First-principles data

Compound; Space group; System; Method; Bader charge on Ce for defect charge state q = 0 [e]; Bader charge on Ce for defect charge state q = -1 [e]
ZrSiO₄; I4₁/amd; point defect Ce_Zr; r2SCAN; 2.52; 2.20